r2SCAN+rVV10 with HSE06 band edges predicts that Nd_Cd in SnCdCu₂Te₃S (space group Cm) (in the growth that favours it most) (remark: further charges may be stable) has a formation energy with Fermi level in mid gap of 1.99 eV.
r2SCAN with HSE06 band edges gives interstitial Ga in CaGa2O4 (space group P21/c) (remark: further charges may be stable) an emission width at 300 K (hole capture at charge +1) of 0.71 eV.
DFT (r2SCAN) predicts that a (001)-oriented surface of NaPTeO₅ (space group P1̄) (terminated by O over Na) has an outer atoms move out from slab middle (O) of 0.18 Å.
r2SCAN+rVV10 with HSE06 band edges gives F_Se in SnAg₂SeS₂ (space group Cmc2₁) a unpaired electrons (charge +1) of 0.00, a unpaired electrons (charge 0) of 1 and a unpaired electrons (charge -1) of 0.00.
DFT (r2SCAN) predicts that Sn on Zn's site next to Sn on Zn's site in wurtzite ZnO (space group P63mc) (remark: Sn_Zn–Sn_Zn(+4) may not be converged) has a lowest energy found relative to the nearest pair (charge +4, 4.56 Å apart) of -0.19 eV.
r2SCAN with HSE06 band edges gives Sm_K in VK₃O₃S (space group P2₁/m) (site 2e at 0.72 0.25 0.22) (remark: further charges may be stable) an emission width at 300 K (hole capture at charge +1) of 0.44 eV.
hybrid DFT (HSE06) gives a (0001)-oriented surface of ordered W₀.₅Mo₀.₅Se₂ (space group P3̄m1) (terminated by Se over W, Se, Se and Mo, from the bulk band edges) an ionization potential of 5.2 eV.
hybrid DFT (HSE06) predicts that a (011)-oriented surface of Li₂KBO₃ (space group Pnma) (terminated by Li over K, from the bulk band edges) has an electron affinity of -1.0 eV.
r2SCAN with HSE06 band edges predicts that Al_Ge in K2NiF4-type Ca₂GeO₄ (remark: further charges may be stable) has a zero phonon line (electron capture at charge 0) of 4.01 eV, a relaxation energy (electron capture at charge 0) of 1.18 eV, a mean phonon energy (electron capture at charge 0) of 55 meV, a lower bound on the Huang Rhys factor (electron capture at charge 0) of 21.6, a classical barrier to nonradiative capture (electron capture at charge 0) of 1.69 eV and an emission peak if radiative (electron capture at charge 0) of 2.83 eV.
hybrid DFT (HSE06) predicts that Mg_Al in zinc-blende AlN (remark: further charges may be stable) has a transition level above valence band (0/-1) of 0.91 eV and a transition level below conduction band (0/-1) of 3.65 eV. Measurements on AlN (P63mc) find a defect level above the valence band of 530 meV (for Mg, acceptor, approximate). Measurements on AlN (wurtzite, P63mc) find a defect level above the valence band of 510 meV, or 0.51 eV (for Mg, acceptor activation energy).
r2SCAN with HSE06 band edges predicts that V_As in Zn₂As₂O₇ (space group C2/c) (site 8f at 0.1 0.0 0.31, in the growth that favours it most) has a formation energy with Fermi level at valence band top (charge -4) of 18.30 eV and a formation energy with Fermi level at valence band top (charge -5) of 22.61 eV.
DFT (r2SCAN) gives double perovskite Ba2YSbO6 (space group Fm-3m) a calculated band gap of 4.8 eV.
DFT (r2SCAN) predicts that a (010)-oriented surface of GaMgF₅ (space group C222₁) (terminated by half a layer of F over Ga, from the bulk band edges) has an ionization potential of 12.3 eV.
r2SCAN with HSE06 band edges gives Al on Cu's site in CuAlSeS (space group I212121) (in the growth that favours it most) (remark: further charges may be stable) a formation energy with Fermi level in mid gap of 1.75 eV.
hybrid DFT (HSE06) predicts that the Y_Zr–La_Zr pair in monoclinic ZrO₂ (space group P2₁/c) has a binding energy (positive if they attract) (Fermi level at mid-gap) of -0.13 eV, a binding energy (positive if they attract) (Fermi level at the conduction band's bottom) of -0.13 eV and a binding energy (positive if they attract) (between neutral defects) of 0.83 eV.
DFT (r2SCAN) predicts that a (110)-oriented surface of enargite-type Cu₃PSe₄ (terminated by CuSe over CuSe and Cu) has a tensile surface stress averaged over directions of -0.4 N/m.